ilmenite-type LiNbO3 [R-3], (0001) surface, 4.7 Å film by optB88-vdW -> EA 2.77 eV; vs experimental value: LiNbO3 (R3c): electron affinity = 1.5 eV